Calculated properties

SrLu2Hf4S12 (space group P-31m), element: S
functional: r2SCAN+rVV10
E_f(V_S) at the surface: 4.51 eV

HfS2 (hafnium disulphide) (space group Fd-3m)
functional: r2SCAN+D4
E_f(V_S) at the surface: 2.62 eV